crystal; space group; system; theory; atomic spin population (Voronoi partitioning) [electrons]
m-hafnia; -; nearest-neighbor Sc(Hf)–Zr(Hf) pair, charge 0, spin 1/2, about C1 symmetry, nucleus: Hf with 7 O at 2.03 to 2.21 Å, 2.14 Å from the atom with the most spin; DD-PBE0 on HSE06 geometries; -0.013
4H-silicon carbide; P63mc; nearest-neighbor Cl(C)–Mg(Si) pair, 4H polytype, charge 0, spin 1/2, on the hexagonal site of C and the quasi-cubic site of Si, about C1 symmetry, nucleus: Si with 4 C at 1.88 to 1.89 Å and 1 Si at 2.61 Å, 2.61 Å from the atom with the most spin; DD-PBE0 on HSE06 geometries; 0.055